Q: What does r2SCAN molecular dynamics give for one impact of a neutral 5 eV H atom on a-SiO2 with an areal Si-CH3 density of 4.1 per nm² (incident along the normal, aimed at a point 0.1 Å from the highest Si atom, on a line that passes 1.28 Å from H 1.7 Å above the top and 1.40 Å from C 0.8 Å above the top, slab at 0 K) (remark: not checked against measurements; one trajectory, not a mean; a learned potential made the glass)?
A: The number of the slab's bonds left broken is 0.00.

Q: What does r2SCAN molecular dynamics give for one impact of a neutral 15 eV Ar atom on initially bare Si(100), with buckled dimers (p(2×2)), after adding 13.5 F per nm² (incident along the normal, aimed at a point 0.1 Å from the middle of the widest gap between the top atoms, on a line that passes 1.44 Å from F 0.5 Å below the top and 0.89 Å from Si 3.5 Å below the top, slab at 0 K) (remark: not checked against measurements; one trajectory, not a mean)?
A: The number of the slab's bonds left broken is 0.00.